crystal  space group  case  method  remark  result
tetragonal SrTiO3  I4/mcm  Ru on Ti's site, charge +2, spin 1, about C1 symmetry, nucleus: Sr with 12 O at 2.65 to 2.86 Å, 3.4 Å from the atom with the most spin  PBEsol on HSE06 geometries  some of the distortion may be the host's own  quadrupole coupling eQVzz/h of ⁸⁷Sr 10.2 MHz; net spin on the atom (in its Voronoi cell) 0.004 electrons
hexagonal La$_{2}$O$_{3}$  -  complex of a Sr dopant on a La site and a Hf dopant on a La site, charge +1, spin 1/2, about C1 symmetry, nucleus: Sr with 6 O at 2.41 to 2.76 Å, part of the defect, 5.46 Å from the atom with the most spin  PBEsol on HSE06 geometries  a lower, rearranged state exists  quadrupole coupling eQVzz/h of ⁸⁷Sr 74.7 MHz; net spin on the atom (in its Voronoi cell) 0.000 electrons
monoclinic HfO$_{2}$  -  complex of a Sr dopant on a Hf site and a Nb dopant on a Hf site, charge -2, spin 1/2, about C1 symmetry, nucleus: Sr with 7 O at 2.29 to 2.47 Å, part of the defect, 3.31 Å from the atom with the most spin  HSE  -  quadrupole coupling eQVzz/h of ⁸⁷Sr 40.1 MHz; field-gradient asymmetry η 0.77; net spin on the atom (in its Voronoi cell) 0.000 electrons
HfZrO$_{4}$  Pc, monoclinic  complex of a Ta dopant on a Hf site and a Sr dopant on a Hf site, polar orthorhombic phase, Hf and Zr in alternate (001) planes, charge -2, spin 1/2, about C1 symmetry, nucleus: Sr with 8 O at 2.26 to 3.08 Å, part of the defect, 3.52 Å from the atom with the most spin  HSE  the sign means little, as η is near 1  quadrupole coupling eQVzz/h of ⁸⁷Sr -45.5 MHz; field-gradient asymmetry η 0.97